Calculated properties

According to LAK on r2SCAN geometries, an O atom (bonded to 1 In and 2 Ga at 1.82 to 2.20 Å) in non-crystalline In-Ga oxide of metal composition In:Ga = 1:5 (defect-free quenched configuration #1) (remark: such values missed their lab check; a learned potential made the glass) has a quadrupole coupling C_Q of ¹⁷O of 3.69 MHz. At the DLPNO-CCSD(T)/CBS//B3LYP-D4 plus ωB97M-V/SMD solvation level, the reaction in water with HF and Ti(OH)3(OHf(OH)3) as reactants and HfF(OH)3 and Ti(OH)4 as products (undissociated solutes at 1 mol L⁻¹ in pure water, no explicit solvent molecules) (remark: checked against only a few measurements; the continuum hydrates HF too weakly) shows a Gibbs energy of reaction at 25 °C of -28.3 kJ/mol. At the HSE06 hybrid DFT level, Ni_i in wurtzite CdS in P63mc (remark: a lower state may be missing; this method missed its lab check on levels) shows an emission width at 300 K (electron capture at charge +2) of 0.40 eV. According to HSE06 ΔSCF on r2SCAN geometries, a Si_N-O_N pair in beta-Si3N4 in P63/m (charge 0, on the N site with 3 Si at 1.73 to 1.74 Å, atom: N with 3 Si at 1.72 to 1.75 Å, 2.8 Å from the defect) (remark: such values missed their lab check) has a core-level N 1s binding-energy shift (relative to the same site in the perfect crystal) of 0.31 eV and a core-level N 1s binding-energy shift (relative to the mean over N's sites in the perfect crystal) of 0.41 eV. According to RPBE//r2SCAN+rVV10, a full inhibitor layer of CF3COOH (bound by CF3COOH → C2OF3* + O* + ½ H2) on bare W(110) (1.48 nm² cell, 3.4 molecules per nm²) (remark: r2SCAN+rVV10 missed its lab check on layers' densities and losses; the first product reacted further) has a mean reaction energy per molecule of -2.24 eV and a reaction energy of putting back the most weakly held molecule of -1.54 eV. According to RPBE//r2SCAN+rVV10, the reaction O-H* + SiH(NMe2)3 → O-Si(NMe2)3* + H2 (first ligand exchange) on α-cristobalite SiO2(101) with 4.9 single silanols per nm² (1.63 nm² cell) (remark: not checked against measurements) has an adsorption energy before reaction (negative if bound) of 0.31 eV, a reaction energy (from the separated reactants to the separated products) of -0.55 eV, a reaction energy (from the separated reactants to the adsorbed products, before desorption) of -0.55 eV and a desorption energy of the gaseous product of 0.00 eV. At the rev-vdW-DF2//r2SCAN+rVV10 level, H2O on hydroxylated β-Ga2O3(010) (5.8 terminal and 5.8 bridging OH per nm²) (associative (non-dissociative) adsorption at 0.73 nm⁻²) (remark: not checked against measurements) shows an adsorption energy (negative if bound) of -0.77 eV. According to harmonic transition-state theory on rev-vdW-DF2, the RhCl3* + Si* → RhCl2* + SiCl* step on the (111) surface of Rh (remark: this method missed its lab check on barriers; the barrier may be too low, as DFT didn't follow the whole path) has a log10 of the forward rate constant in s⁻¹ (200 °C, per site at unit coverages) of 9.7, a log10 of the forward rate constant in s⁻¹ (300 °C, per site at unit coverages) of 10.1, a log10 of the forward rate constant in s⁻¹ (400 °C, per site at unit coverages) of 10.4 and a log10 of the backward rate constant in s⁻¹ (300 °C, per site at unit coverages) of 7.1.